gas-phase dissociative electron attachment e⁻ + AlCpH2 → AlH2 + Cp⁻ by PBE0-D3(BJ)//ωB97X-D3(BJ) (remark: not checked against measurements) → thermochemical onset at 0 K 1.60 eV
gas-phase negative ion formation via e⁻ + WF4(NH2) → WF3(NH2)⁻ + F by ωB97M-V//ωB97X-D3(BJ) (remark: not checked against measurements) → thermochemical onset at 0 K 3.82 eV
gas-phase dissociative ionization e⁻ + Hguan → guan⁺ (rearranged) + H + 2 e⁻, parent molecule: N,N'-diisopropyl-N'',N''-dimethylguanidine, guan: the neutral radical of the N,N'-diisopropyl-2-dimethylamidoguanidinato ligand by PBE0-D3(BJ)//ωB97X-D3(BJ) → thermochemical onset at 0 K 9.46 eV
the gas-phase dissociative electron attachment e⁻ + Co(CO)(NO) → Co(CO)⁻ + NO by ωB97M-V//ωB97X-D3(BJ) (remark: not checked against measurements; spin-contaminated) → thermochemical onset at 0 K 1.28 eV
PF3⁻ formation via Cr atom loss upon electron attachment to gas-phase Cr(PF3) by B2GP-PLYP-D3(BJ)//ωB97X-D3(BJ) (remark: not checked against measurements) → thermochemical onset at 0 K 0.42 eV
gas-phase dissociative electron attachment e⁻ + Cu(acac)(CNMe) → Cu(acac) + CNMe⁻ (as loosely held pieces), CNMe: methyl isocyanide, acac: acetylacetonato by r2SCAN-D4//ωB97X-D3(BJ) (remark: not checked against measurements) → thermochemical onset at 0 K 2.30 eV
gas-phase dissociative electron attachment e⁻ + ZnEtBr → ZnEt⁻ + Br by B2GP-PLYP-D3(BJ)//ωB97X-D3(BJ) (remark: not checked against measurements) → thermochemical onset at 0 K 3.32 eV
the gas-phase ion-pair formation e⁻ + CF2I2 → CFI2⁺ + F⁻ + e⁻ by ωB97M-V//ωB97X-D3(BJ) (remark: not checked against measurements) → thermochemical onset at 0 K 9.10 eV